Simulation summary

We ran LAK on r2SCAN geometries on the 24 Zn atoms in amorphous InGaZnO4 (defect-free, melt-quenched sample 3) (remark: such values missed their lab check; a learned potential made the glass) and found that its mean absolute C_Q(⁶⁷Zn) (all sites) is 22.4 MHz, its ⁶⁷Zn QCC C_Q (mean magnitude over the 14 atoms with oxygen coordination number 4) is 20.0 MHz and its ⁶⁷Zn QCC C_Q (mean magnitude over the 9 atoms with oxygen coordination number 5) is 22.6 MHz.